Simulation summary

* Zr21S8 in I4/m: DFT (r2SCAN) magnetic moment 0.00 μB/atom
* Nd3GaO6 in Cmc21: DFT (r2SCAN) (remark: 4f moments left out) magnetic moment 0.00 μB/atom